{"formula": "am-InGaZnO4", "case": "O atom (bonded to 1 In, 1 Ga and 1 Zn; 2.81 Å from the defect) at an O vacancy (charge +2; the missing O was bonded to 1 Ga and 2 Zn; nearest metals Zn at 2.2 Å, Ga at 2.5 Å, Zn at 2.8 Å, Ga at 3.1 Å and Ga at 3.5 Å)", "xc": "LAK on r²SCAN geometries", "remark": "such values missed their lab check; a learned potential made the glass", "C_Q (e²qQ/h) of ¹⁷O [MHz]": 2.48}